Simulation summary

LaCoNiAs2 (#67), P_As (4-fold site), on 1 of 12 sublattice sites
functional: HSE12s
DOS within ~0.4 eV of E_F: 0.347 states/eV per atom

SrInP (#129), (100) facet, thickness t = 6.4 Å
functional: TM
remark: doubtful: it includes the strain energy of another functional's geometry
specific surface energy: 0.9 J m-2

ordered Zr0.5Ti0.5I2 (#8), 2D sheet, N = 2 layers
functional: r²SCAN+D3(BJ)
cleavage energy: 0.3 J m-2

HfTiNbPd (P4mm), (110) surface, 9.2 Å film
functional: r2SCAN
E_vac − E_F: 4.2 eV